Relaxed structures from a DFT study of La on W's site in free-standing monolayer 2H-WSe2

They can include metastable forms and reference structures, such as a clean host or a free molecule. Learned potentials proposed many of the starting structures, and made any amorphous part.

A slab (LaSe72W35, charge -1), relaxed in rev-vdW-DF2:
108
Lattice="19.8263 0 0 -9.9132 17.1701 0 0 0 19" pbc="T T F"
Se 0 2.249 7.737
Se -7.998 16.059 7.743
Se 7.998 16.06 7.744
Se 6.613 1.91 7.82
Se 9.913 1.911 7.818
Se 13.213 1.91 7.82
Se 4.961 4.772 7.821
Se 8.262 4.769 7.821
Se 11.564 4.769 7.821
Se 14.865 4.772 7.821
Se -1.682 4.903 7.798
Se 1.682 4.904 7.798
Se 6.611 7.628 7.818
Se 9.913 7.625 7.819
Se 13.215 7.628 7.818
Se -3.313 7.668 7.81
Se 0 7.685 7.813
Se 3.313 7.668 7.811
Se -4.933 10.473 7.808
Se -1.644 10.502 7.811
Se 1.644 10.502 7.811
Se 4.933 10.473 7.808
Se 8.258 10.479 7.821
Se 11.568 10.479 7.821
Se -6.533 13.274 7.812
Se -3.268 13.332 7.813
Se 0 13.346 7.811
Se 3.268 13.332 7.813
Se 6.533 13.274 7.813
Se 9.913 13.352 7.843
Se -4.841 16.18 7.801
Se -1.623 16.206 7.811
Se 1.623 16.206 7.811
Se 4.841 16.18 7.801
Se 3.276 1.895 7.862
Se 16.55 1.895 7.861
La 0 0.023 9.5
W 9.913 -0.001 9.501
W 4.957 2.861 9.5
W 8.263 2.862 9.501
W 11.563 2.862 9.501
W 14.869 2.861 9.5
W -1.674 3.053 9.5
W 1.674 3.054 9.5
W 6.61 5.725 9.501
W 9.913 5.722 9.501
W 13.216 5.725 9.501
W -3.326 5.784 9.501
W 0 5.8 9.5
W 3.326 5.784 9.501
W -4.957 8.589 9.501
W -1.657 8.614 9.501
W 1.657 8.613 9.501
W 4.957 8.589 9.501
W 8.261 8.575 9.501
W 11.565 8.576 9.501
W -6.569 11.395 9.501
W -3.288 11.433 9.501
W 0 11.449 9.501
W 3.289 11.433 9.501
W 6.569 11.395 9.501
W 9.913 11.436 9.5
W -8.164 14.206 9.5
W 8.164 14.206 9.5
W -4.897 14.277 9.501
W -1.632 14.299 9.501
W 1.632 14.299 9.501
W 4.898 14.277 9.501
W -6.458 17.091 9.5
W 6.458 17.092 9.5
W -3.248 17.162 9.501
W 3.248 17.162 9.501
Se 3.276 1.894 11.139
Se 16.55 1.895 11.139
Se 6.613 1.91 11.181
Se 9.913 1.911 11.183
Se 13.213 1.91 11.181
Se 4.961 4.772 11.18
Se 8.262 4.769 11.181
Se 11.564 4.769 11.181
Se 14.865 4.772 11.18
Se -1.682 4.903 11.203
Se 1.682 4.903 11.203
Se 6.611 7.628 11.183
Se 9.913 7.625 11.183
Se 13.215 7.628 11.183
Se -3.313 7.668 11.191
Se 0 7.685 11.188
Se 3.313 7.668 11.191
Se -4.933 10.473 11.194
Se -1.644 10.502 11.191
Se 1.644 10.502 11.19
Se 4.934 10.473 11.194
Se 8.258 10.479 11.18
Se 11.568 10.48 11.18
Se -6.533 13.274 11.188
Se -3.268 13.332 11.189
Se 0 13.346 11.191
Se 3.268 13.332 11.188
Se 6.534 13.274 11.188
Se 9.913 13.352 11.158
Se -4.841 16.18 11.2
Se -1.623 16.206 11.19
Se 1.623 16.206 11.19
Se 4.841 16.18 11.2
Se 0 2.248 11.263
Se -7.998 16.06 11.257
Se 7.999 16.06 11.256
